Computed values

## YCoNi3B (C222)
PBEsol results
excess enthalpy over a mechanical mixture of P6/mmm YNi₄B and P6/mmm YCo₄B: 1.089 meV/atom